r2SCAN+rVV10 shifted to the HSE06 gap predicts that Ag3TaSe2S2 in Cmm2 has a long-wavelength refractive index of 2.35, an optical dielectric constant of 5.53, an index of refraction n for 589 nm light of 2.52, a Δn(λ → ∞) of 0.014, a 589 nm birefringence of 0.023 and an Abbe coefficient of 9.6.

r2SCAN+rVV10 predicts that C7H12O2 in P2_1 has a C 2p PDOS per atom integrated over occupied states of 2.9, a carbon 2p band centre (filled states only, valence band top at zero) of -4.08 eV, a H 1s PDOS per atom integrated over occupied states of 0.7, a hydrogen 1s band centre (filled states only, valence band top at zero) of -4.20 eV, an O 2p PDOS per atom integrated over occupied states of 4.5 and an oxygen 2p band centre (filled states only, valence band top at zero) of -3.17 eV.

DFT (r2SCAN) gives Zn2SnSiN4 in Pmn2_1 an energy separation between the two highest valence bands of 0.06 eV.

DFT (r2SCAN) gives calcium chromium nitride (Ca4CrN4) in P-1 a 44 component of the elastic stiffness tensor in Voigt notation of 47.9 GPa, a 55 component of the elastic stiffness tensor in Voigt notation of 48.0 GPa, a 66 component of the elastic stiffness tensor in Voigt notation of 59.8 GPa, a 14 component of the elastic stiffness tensor in Voigt notation of -5.5 GPa, a 15 component of the elastic stiffness tensor in Voigt notation of 11.2 GPa and a 16 component of the elastic stiffness tensor in Voigt notation of -6.4 GPa.